Computed values

adsorbate-free hexagonal-phase La2O3(0001), ordered monolayer of the amine C6H7N (R-NH2 → RNH2*, R = phenyl), 4.99 molecules per nm², 2 per cell by rev-vdW-DF2 => average number of bonds between adsorbate and surface, N_b 1 per molecule, mean bond length between adsorbate N and surface La 2.90 Å
α-Al2O3 (space group R-3c), Cl on O's site next to Hf on Al's site, in its lowest form at each charge by HSE06 (remark: not checked against measurements) => relaxation volume (charge state +1, electron reservoir at the VBM) 22.0 Å3, relaxation volume (charge state +1, electron reservoir at the CBM) 30.2 Å3
monoclinic hafnium oxide (space group P2_1/c), P dopant on a Hf site (PHf), charge +1, P relaxed off the site by r²SCAN + T-matrix (remark: not checked against measurements; the defect's scattering is probably a little low; a charged defect's resonance can depend on the cell's size; the host's anharmonic force constants fit less well than usual) => frequency of the lowest phonon-scattering resonance, sharp or broad, determined from scattering phase shifts 2.2 THz
amorphous InGaZnO_x (In/Ga/Zn molar ratio 1/1/2), O atom (bonded to 1 Ga and 3 Zn; 3.01 Å from the defect) at an O vacancy with one H 3.4 Å away (charge -1; as H on metal; the missing O was bonded to 1 Ga and 3 Zn; the metals nearest to the vacant site are Zn at 1.5 Å, Ga at 1.6 Å, Zn at 2.8 Å, Zn at 3.3 Å and Zn at 3.4 Å) by HSE06 on r²SCAN geometries (remark: such values missed their lab check; a learned potential made the glass; metals trap two of the electrons, and in HSE06 such forms are almost never as stable as charge +1) => NQCC C_Q for ¹⁷O 2.54 MHz
AlH2(CH3) adsorbed on RuAl(110) exposing both Al and Ru atoms by rev-vdW-DF2 (remark: this method missed its lab check on binding energies; a bond is so stretched that an adsorbate may be little more than its pieces) => adsorption Gibbs free energy ΔG_ads(T, p) at T = 200 °C and p = 10 Pa, harmonic approximation -2.72 eV, adsorption Gibbs free energy ΔG_ads(T, p) at T = 300 °C and p = 10 Pa, harmonic approximation -2.48 eV, adsorption Gibbs free energy ΔG_ads(T, p) at T = 400 °C and p = 10 Pa, harmonic approximation -2.24 eV
H adsorbed at the Si termination of IrSi(011) (b < a < c axis convention) in the presence of 4.4 pre-adsorbed PF3 per nm², 1.57 nm² cell by rev-vdW-DF2 => shortest H–Ir bond length between adsorbate and surface 1.80 Å
Mo (molybdenum) (space group Im-3m), ordered alloy with W on 1 of 16 Mo sites, neutral Mo15W cell of symmetry Pm-3m, in tension along [100], other stresses relaxed by r2SCAN (remark: not checked against measurements; earlier instabilities weren't tested) => tensile σ_ideal (first true-stress peak) 31.5 GPa, engineering tensile strain at peak stress 12.5 %
Rh (space group Fm-3m), cleavage through a sheet of Sn on Rh sites in the (111) plane, 4.0 Sn per nm² or 1 per 4 primitive cells of the plane, neutral cell, cut between atomic planes 2.19 Å apart by r2SCAN (remark: not checked against measurements) => change in unrelaxed cleavage energy per Sn atom with respect to the pristine crystal -1.01 eV, critical cleavage stress σ_c for rigid separation 30.0 GPa, change in peak cohesive stress (σ_max − σ_max,pure)/σ_max,pure -13.2 %
interstitial O near the interface of orthorhombic Hf0.5Zr0.5O2(100) on amorphous SiO2, 1.0 Å into the amorphous SiO2 from interface 2, bonded to 1 O at charge +2, bonded to 1 Hf + 1 Si at charge -2 by HSE06 (remark: one site in one model; a metastable level; includes a wider rearrangement of the stack; this method missed its lab check; includes rebonding) => vertical transition level ε_v(+1 → 0) above the orthorhombic Hf0.5Zr0.5O2 valence band maximum 4.72 eV, ionic relaxation energy in charge state 0 after a vertical transition from charge state +1 1.89 eV, vertical transition level ε_v(0 → +1) above the orthorhombic Hf0.5Zr0.5O2 valence band maximum 0.21 eV, ionic relaxation energy in charge state +1 after a vertical transition from charge state 0 2.62 eV, ΔQ between the relaxed geometries of charge states +1 and 0 6.8 amu^½ Å
O_i in amorphous InGaZnO4 with a low mass density of 5.53 g/cm³, mean over sites by DD-PBE0 + transition-state theory with r²SCAN prefactors (remark: a learned potential made the glass; not checked against measurements; it may sooner change its charge at some sites; a lower hop is often missed) => log₁₀(k/s⁻¹) for the lowest-barrier hop of the excess oxide ion, q = -2, 100 °C -1.0, log₁₀(k/s⁻¹) for the lowest-barrier hop of the excess oxide ion, q = -2, 250 °C 3.0, log₁₀(k/s⁻¹) for the lowest-barrier hop of the excess oxide ion, q = -2, 400 °C 5.2
Y-doped Σ9 (221)[1-10] symmetric tilt grain boundary of fcc Cu, one solute atom per 0.77 nm² by r2SCAN (remark: only its sign was checked against measurements) => solute-induced change in the work of separation per solute atom in the Rice-Wang model, solute staying where cleavage leaves it (negative = embrittling) -0.31 eV, ΔW_sep (solute at its as-cleaved surface site) -0.06 J m-2
interstitial H in amorphous In2O3 (in cells of 150 atoms), mean over sites by HISS (remark: a learned potential made the glass; not checked against measurements) => lowest single-hop barrier, charge +1, proton hopping to another O 0.85 eV
Ge(110), with one H on each top Ge atom, etch step F2(g) → F (on a further Ge) + F (on a further H), with the surface's Ge-Ge and Ge-H parted, which frees HF, with the surface's Ge-Ge formed (the first reaction of F2 near the Ge-Ge back bond of (*Ge)(*GeH)GeF2; once the site has reacted with 1 HF), 1.36 nm² cell by transition-state theory on r²SCAN+rVV10 (remark: this method missed its lab check on barriers; another bond may react more easily; the saddle may be that of another motion) => log₁₀ of the barrier-crossing rate (s⁻¹ per free site) from the gas phase at 250 °C and 1 Torr 4.8, log₁₀ of the barrier-crossing rate (s⁻¹ per free site) from the gas phase at 600 °C and 1 Torr 4.7
a-SiC:H (42 at.% H, Si40C44H60), reaction Si-Si + HBr → Si-Br + H-Si of one molecule with one Si-Si bond, at one 2.39 Å bond picked for a low transition state, for a low product and as typical, with the attacked Si bonded to 2 C and 2 Si, and the leaving Si to 1 H, 2 C and 1 Si at angles of 98°, 116° and 116° to the bond, at the transition state by r²SCAN+rVV10 (remark: the glass is a bond-switching model) => q_Bader(attacked Si) 1.37 e, net Bader charge on the departing Si 2.23 e, Bader charge of the molecule-derived Br -0.43 e, QTAIM charge of the transferred H atom -0.18 e
wurtzite zinc oxide, complex formed by a Ga dopant on a Zn site and a Cu dopant on a Zn site (GaZn–CuZn), in its lowest form at each charge by HSE06 (remark: not checked against measurements) => relaxation volume in charge state 0 1.2 Å3, slope of the defect formation energy versus biaxial strain in the (001) plane (tensile positive) for charge state 0 -4 meV/%, rate of change of the formation energy with uniaxial-stress tensile strain along [100], q = 0, lowest value over orientations -7 meV/%, maximum ∂E_form/∂ε over orientations, uniaxial tension along [100] with lateral relaxation, charge state 0 3 meV/%
Ni2Al3 (space group P-3m1), Ar trapped at a vacancy of Ni by PBEsol on rescaled r²SCAN geometries (remark: not checked against measurements) => log10 of the vacancy concentration per host atom required to trap 50% of the Ar at 100 °C -17.9, log10 of the vacancy concentration per host atom required to trap 50% of the Ar at 400 °C -10.3, log10 of the vacancy concentration per host atom required to trap 50% of the Ar at 800 °C -6.8